Simulation summary

hydroxylated monoclinic HfO2(-111), with 2.3 terminal OH and 2.3 bridging OH per nm², reaction O-[C3H9Si]* + Ru(EtCp)2 → O-Ru(EtCp)* + [C3H9Si]EtCp (Ru(EtCp)2 = bis(ethylcyclopentadienyl)ruthenium) at a full inhibitor layer of (dimethylamino)trimethylsilane (bound by SiMe3(NMe2) + H* → SiC3H9* + C2H7N; 3.1 per nm²), 1.31 nm² cell, gas at 10 Pa; transition-state theory on HSE06-D3(BJ)//r²SCAN+rVV10 (remark: not checked against measurements; from a constrained structure, not a true saddle; with estimated vibrations); log10 of the probability of reaction per gas-surface collision at 250 °C -58.4
0.50 ML O/W(110) in the (2×1) phase (3-fold hollow sites), tetrakis(dimethylamido)hafnium adsorbed on a full inhibitor layer of aniline (bound by aniline → C6H6N* + ½ H2; 3.5 per nm²), A = 1.70 nm² per cell; transition-state theory on optB88-vdW//r²SCAN+rVV10 (remark: not checked against measurements; with estimated vibrations); log10(k_des/s⁻¹) for molecular desorption at 150 °C 10.8; log10(k_des/s⁻¹) for molecular desorption at 250 °C 12.4
amorphous SiO2 with 4.1 OH per nm², carrying the product of O-H* + Ru(cymene)(chd) → O-Ru(cymene)(chd·H)*, reaction Ru(cymene)(chd·H)* + H2 → Ru(chd·H)(H2)* + cymene (with further changes of bonds), 1.45 nm² cell, gas at 10 Pa; transition-state theory on r²SCAN+rVV10 (remark: not checked against measurements; a lower path may exist; one patch of a glass that a learned potential made; other bonds change too; the precursor's own reaction is doubtful; the saddle covers only part of the step; the slab has a lower form; with estimated vibrations); log10 of net reaction events per site per second at 150 °C, disregarding competing reactions -10.1; log10 of net reaction events per site per second at 250 °C, disregarding competing reactions -7.3; log10 of net reaction events per site per second at 350 °C, disregarding competing reactions -5.4; log10 of net reaction events per site per second at 450 °C, disregarding competing reactions -4.0
TiN (100), bare, reaction HfCl4 → HfCl3* + Cl* at a full inhibitor layer of pyridine (bound by pyridine → C5H4N* + ½ H2; 4.5 per nm²), at a gas pressure of 10 Pa, in a 1.78 nm² simulation cell; transition-state theory on rev-vdW-DF2//r²SCAN+rVV10 (remark: not checked against measurements; from a constrained structure, not a true saddle; other bonds change too; the inhibitors move aside, over an unknown barrier; the top may be a constrained point on the way into the layer; the top may be too high; with estimated vibrations); log10 of the first-order rate constant for reaction of the adsorbed species, in s⁻¹, at 250 °C -5.9; log10 of the back-reaction rate constant in s⁻¹ at 250 °C 0.7; log10 of forward reaction events per site per second at 250 °C, disregarding the reverse reaction -16.2
pristine Cu(111), reaction Ru(EtCp)2 → C14H17Ru* + H* (by C-H scission; Ru(EtCp)2 = bis(ethylcyclopentadienyl)ruthenium) at a full inhibitor layer of 1-hexene (bound by BuCHCH2 → C6H11* + ½ H2; 2.7 per nm²), less one molecule per cell,, A = 1.48 nm² per cell; optB88-vdW//r²SCAN+rVV10 (remark: not checked against measurements); reaction energy with the products still adsorbed, referenced to the separated reactants -0.72 eV
pristine Ru(0001), reaction Ru(tmm)(CO)3 → Ru(tmm)(CO)3* (between the inhibitors; Ru(tmm)(CO)3 = tricarbonyl(trimethylenemethane)ruthenium) at a full inhibitor layer of (3-aminopropyl)triethoxysilane (bound by APTES → SiC9H22NO3* + ½ H2; 1.3 per nm²), at a gas pressure of 10 Pa, in a 1.57 nm² simulation cell; transition-state theory on optB88-vdW//r²SCAN+rVV10 (remark: not checked against measurements; from a constrained structure, not a true saddle; the top may be a constrained point on the way into the layer; with estimated vibrations); log10 of net reaction events per site per second at 150 °C, disregarding competing reactions 0.1; log10 of net reaction events per site per second at 250 °C, disregarding competing reactions -0.3; log10 of net reaction events per site per second at 350 °C, disregarding competing reactions -0.4